Simulation summary

1. gas-phase reaction AlHI2 → AlHI + I: a collision-limit estimate on CCSD(T)//PBE0-D3(BJ) with Lindemann falloff (remark: not checked against measurements) log10 of the upper limit to the rate constant in s⁻¹ at 300 °C in 100 Pa of N2 -18.0
2. nitrogen adatom on Si-terminated PtSi(011) (axes chosen so that b < a < c): rev-vdW-DF2 (remark: this method missed its lab check; the surface itself rearranges) formation energy relative to NH3(g) and H2(g) 1.55 eV
3. amorphous form of Ga2O3, H atom (neighbours Ga at 1.68 Å (which has 4 O), Ga at 2.00 Å (4 O); nearest O at 2.48 and 2.52 Å) at an O vacancy holding one H (charge 0; as H on metal; the missing O was bonded to 3 Ga; nearest metals Ga at 1.8 Å, Ga at 2.0 Å, Ga at 2.6 Å, Ga at 2.7 Å and Ga at 3.0 Å): HSE06 on r2SCAN geometries (remark: a learned potential made the glass; it may ionize in a larger cell; this form is never the stable one in HSE06) s-orbital spin population in the atom's PAW sphere 0.002 electrons
4. thermal TiSi2 ALD with TiI4 in the first half-cycle and Si2H6 in the second, on the Si termination of C49-TiSi2(021) (a < c < b), doses: 10 Pa for 2 s then 100 Pa for 10 s, with 5 s purges: a mean-field microkinetic model on RPBE//rev-vdW-DF2 (worse than guessing on published processes) (remark: this model missed its lab check; some by-products' volatility is assumed; no growth of TiSi2; that may be false, as this functional puts deposition too far uphill) net per-cycle Si growth at 100 °C 0.00 atoms/nm², net per-cycle Ti growth at 100 °C 0.00 atoms/nm², net per-cycle Si growth at 300 °C -0.060 atoms/nm², net per-cycle Ti growth at 300 °C -0.030 atoms/nm², net per-cycle Si growth at 400 °C -0.28 atoms/nm², net per-cycle Ti growth at 400 °C -0.14 atoms/nm²